With DFT (PBEsol), we obtain for a neutral oxygen vacancy ($\mathrm{V_{O}}$) (next to 2 Ir and 1 Ti) in IrTiO$_4$ in Cmmm, No. 65 (periodic cell with 24 atoms) a density of states within about 0.4 eV of the Fermi level of 0.421 states/eV per atom.